First-principles data

r2SCAN+rVV10 gives a surface Ta atom (bonded to 10 Ta, and to C of the adsorbate; 0.1 Å above the adsorbate-free surface's top heavy atom; one of 3 alike) beside reacted InMe3 (split into CH3In (on Ta) and 2 × CH3 (on Ta)) on bare Ta(110) (coverage 0.81 per nm²) (remark: other products may be lower) a shortest Ta-Ta bond distance of 2.82 Å, a maximum Ta–Ta bond length of 3.30 Å and a d(Ta–C_ads) of 2.40 Å.